LDA predicts that neutral antisite copper on the tellurium sublattice in Cu<sub>3</sub>VSe<sub>2</sub>Te<sub>2</sub> [Cmm2] (32-atom cell) has a total spin moment m<sub>s</sub> of the cell of 1 Bohr magnetons and a highest spin magnetic moment among all atomic sites of 0.887 Bohr magnetons.
r2SCAN predicts that Ti4CoNi3 [Amm2] has a calculated density of 6.651 g/cm³, a mean nearest-neighbour (NN) spacing of 2.515 Å, an a-axis lattice constant of 4.069 Å, a length of lattice vector b of 2.829 Å, a unit cell dimension c of 18.50 Å and a mean bond length at the Co site for 11-fold coordination of 2.630 Å.
HSE06 predicts that IrP2 [P21/c] has a ΔE<sub>f</sub> of -0.9 eV/atom.
HSE06 predicts that the (100) facet of YAgSnTe<sub>3</sub> (yttrium silver tin telluride) [P2<sub>1</sub>/m] (8.5 Å film) has a surface energy σ of 0.3 J m-2.
PET-MAD-S 1.6 (machine-learned potential) predicts that Sc6S2Se [C2/m] has a Voigt–Reuss–Hill shear modulus of 40.13 GPa, an aggregate Young's modulus Y (VRH) of 102.6 GPa, a largest normal-mode wavenumber at the simulation cell's Brillouin-zone center of 308.5 cm-1, a Poisson's ratio ν<sub>H</sub> in the Hill approximation of 0.278, an aggregate compressional wave velocity V<sub>P</sub> of 5.812 km/s and a polycrystalline transverse sound velocity of 3.224 km/s.
PET-MAD-S 1.6 (machine-learned potential) gives a neutral Ga-on-Si antisite in BaCaGa2Si2 [P63/mmc] (36-atom cell, from the pure elements) an energy of formation of -0.2 eV.
LAK gives NaBGeO<sub>4</sub> (100) [I-4] (12.1 Å film) an E<sub>vac</sub> − E<sub>CBM</sub> of 3.9 eV.
r2SCAN+rVV10 gives Ti<sub>4</sub>CuAl intermetallic [P4/mmm] a DOS near E<sub>F</sub> (about ±0.4 eV) of 0.820 states/eV per atom.
HSE06 gives the (100) facet of Co<sub>2</sub>NiAl intermetallic [I-4m2] (5.4 Å film) a net magnetic moment μ of 1.0 μ_B/atom.
HSE06 gives orthorhombic perovskite ZnGeO<sub>3</sub> a theoretical widest gap in the density of states around E<sub>F</sub> of 3.970 eV and a theoretical HOMO-LUMO gap of 3.970 eV.
optPBE-vdW gives MgScNi intermetallic [P-62m] a mean atomic volume of 18 Å3/atom.
MS1 predicts that In<sub>2</sub>PAs (100) [Pmn2<sub>1</sub>] (10.6 Å film) has an E<sub>vac</sub> − E<sub>CBM</sub> of 4.0 eV.